Computed values

According to HSE06 on r2SCAN geometries, an In atom (bonded to 6 O at 2.07 to 2.57 Å) in amorphous ternary oxide containing indium and gallium in a mole ratio of 1 to 1 (quenched sample no. 2, free of defects) (remark: such values missed their lab check, which had only other elements; a learned potential made the glass; the sign means little, as η is near 1) has a C_Q(¹¹⁵In) of -233 MHz.
According to optB88-vdW//rev-vdW-DF2, the dissociation of adsorbed SiH<sub>3</sub>Cl into adsorbed SiH<sub>3</sub> and Cl on W(110) (remark: not checked against measurements) has a ΔE<sub>r</sub> (each adsorbed species calculated separately) of -0.81 eV.
At the LAK on r2SCAN geometries level, an O atom (bonded to 2 Ga and 1 Zn; 2.69 Å from the defect) at interstitial H (charge -1; as a hydroxyl; nearest metals Ga at 2.4 Å, Zn at 2.5 Å, Zn at 2.6 Å, In at 2.7 Å and In at 2.8 Å) in amorphous InGaZnO<sub>4</sub> generated with a cooling rate of 3 K/ps (remark: such values missed their lab check; a learned potential made the glass; metals trap two of the electrons, and in HSE06 such forms are almost never as stable as charge +1; includes a lasting rearrangement of the glass) shows an oxygen-17 quadrupolar coupling C_Q of 5.10 MHz.
According to transition-state theory on r2SCAN+rVV10 (no better than guessing on published processes), the initial uptake of bis(ethylcyclopentadienyl)ruthenium after the inhibitor butanal (100 Pa; a full layer wherever it stays) on bare Ru(0001) versus amorphous HfO2 with 6.7 OH per nm² (precursor at 10 Pa) (remark: this method missed its lab check on sticking probabilities; first steps on ideal surfaces, not a film's selectivity; one patch of a glass that a learned potential made; the limits are for a further step that takes 1 s or no time; this approach missed its lab check on selectivity; uptake on HfO2 is rough; uptake on Ru(0001) is rough) has a lower limit of log_10[R<sub>uptake</sub>(Ru(0001))/R<sub>uptake</sub>(HfO<sub>2</sub>)] at 150 °C of -12.4 and an upper bound for the uptake rate on Ru(0001) relative to that on HfO<sub>2</sub>, as log10, at 150 °C of 2.9.